When one NO molecule in a-As$_{2}$Se$_{3}$ (at the top of the barrier in one periodic cell's bottleneck, closest contact 2.66 Å between N of the gas and Se of the glass, opening centred 1.96 Å from the nearest atom of the undisturbed structure) is calculated with r²SCAN+rVV10 (remark: a learned potential made the glass; the search can miss sites where the gas takes an electron or reacts), the highest harmonic vibrational wavenumber of the guest in the rigid glass is 1780 cm^-1, the 2nd largest harmonic wavenumber of the guest species with the host immobilized is 310 cm^-1, the 3rd largest harmonic wavenumber of the guest species with the host immobilized is 180 cm^-1, the 4th highest harmonic eigenfrequency of the guest with the glass immobilised is 140 cm^-1 and the 5th highest harmonic eigenfrequency of the guest with the glass immobilised is 120 cm^-1. We ran r²SCAN+rVV10 on one He atom in amorphous TiSi2O6 (at one cell's lowest site, centred 3.04 Å from the nearest atom of the undisturbed glass, closest contact He to O 3.03 Å, at rest) (remark: a learned potential made the glass) and found that its highest harmonic vibrational wavenumber of the guest in the rigid glass is 120 cm^-1 and its 2nd largest harmonic wavenumber of the guest species with the host immobilized is 90 cm^-1. We ran r²SCAN+rVV10 on one Ar atom in a-La$_{2}$Si$_{2}$O$_{7}$ (guest stationary in the most stable position of one cell, its centre 2.63 Å from the nearest atom of the empty glass, nearest guest–host pair Ar–O at 2.80 Å) (remark: a learned potential made the glass) and found that its highest harmonic vibrational wavenumber of the guest in the rigid glass is 170 cm^-1, its 2nd largest harmonic wavenumber of the guest species with the host immobilized is 130 cm^-1 and its 3rd largest harmonic wavenumber of the guest species with the host immobilized is 90 cm^-1. We ran r²SCAN+rVV10 on one H2O molecule in a-MgSiO$_{3}$ (at one cell's bottleneck, in a ring of 2 Mg, 5 Si and 7 O atoms, centred 1.75 Å from the nearest atom of the undisturbed glass, closest contact H to O 1.85 Å, at the transition state) (remark: a learned potential made the glass; for the intact gas, which may also react with the glass; one of the path's saddles is unconfirmed, so the barrier may be too low; a lower path may be missing) and found that its 7th highest harmonic eigenfrequency of the guest with the glass immobilised is 310 cm^-1 and its 8th highest harmonic eigenfrequency of the guest with the glass immobilised is 250 cm^-1.